Computed values

formula & functional & remark & result \\
\hline
film of Ag(111) on Y$_2$SiO$_5$(001) (X2 oxyorthosilicate type) & r²SCAN+rVV10 & - & metal–substrate distance 2.39 Å \\
crystalline Ni3Ag on amorphous Al2O3 & DFT (r2SCAN) & a learned potential made the glass; this method failed its lab check & effective metal work function 4.634 eV \\